ZB InP, V$_{P}$-V$_{In}$, charge +1, spin 1/2, about Cs symmetry, nucleus: P with 3 In at 2.55 to 2.56 Å, with the most spin | HSE | Voronoi spin population of the atom 0.741 electrons | s-orbital spin population in the atom's PAW sphere 0.021 electrons | N$_p$↑ − N$_p$↓ in the atom's PAW sphere 0.367 electrons | N$_d$↑ − N$_d$↓ in the atom's PAW sphere -0.001 electrons
Σ5 (310)[001] symmetric tilt coincidence-site-lattice boundary in CsCl-type NiAl with Mo occupying the Al site, one solute atom per 0.78 nm² | RPBE (remark: not checked against measurements) | segregation energy at the most stable site, relative to a substitutional site in bulk NiAl (negative = favorable segregation) -0.36 eV
ZnEt2 adsorbed on bare Cu(100), coverage 0.99 per nm², intact | vdW-DF2 (remark: the same calculation in r2SCAN+rVV10 missed its lab check) | binding energy to the surface (negative if bound) -0.46 eV
cubic ZnTe, point defect Cr$_{Zn}$ | DD-RSH-CAM (remark: this charge state isn't settled) | Cr–Te nearest-neighbour bond length for charge +1 2.68 angstrom | magnitude of the Cr displacement from its lattice site for defect charge +1 0.05 angstrom | Cr–Te nearest-neighbour bond length for charge 0 2.69 angstrom | magnitude of the Cr displacement from its lattice site for defect charge 0 0.02 angstrom
aqueous cleavage of the Si-H bond of Si(OSiH3)3-H (a cluster model of silicon's native oxide) by F⁻, 3 further explicit waters, etchant at 1 mol/L, associative path | PBE0-D3(BJ)/SMD//B3LYP-D4 (remark: this method missed its lab check) | effective activation Gibbs energy at 25 °C (maximum rise above the lowest preceding minimum, reactants included) 75.5 kJ mol⁻¹ | log10 of the Eyring rate constant per bond (s⁻¹) at 25 °C and 1 M etchant -0.4
interstitial H at the coincidence interface of tetragonal MoSi2(110) with TiN(001), one solute atom per 1.06 nm², matched at 6:12 surface cells, rotated by 1.7°, TiN strained by 2.7% and -3.8% | RPBE (remark: the same calculation in r2SCAN missed its lab check; an idealized interface, with no sites tried inside the TiN) | Rice-Wang embrittlement energy per solute atom, signed negative for embrittlers and positive for cohesion enhancers, solute ending up on the MoSi$_2$ fracture surface -0.47 eV
dissociative electron attachment to gas-phase SiF$_3$(NCO) forming NCO⁻ and SiF$_3$ | CCSD(T)//ωB97X-D3(BJ) (remark: not checked against measurements) | thermochemical onset at 0 K 1.95 eV
TiBr* dissociation to Ti* + Br* over the Si-terminated C54-TiSi$_2$(111) slab | RPBE//rev-vdW-DF2 (remark: this method puts whole depositions too far uphill) | reaction energy for separately adsorbed reactants and products 1.14 eV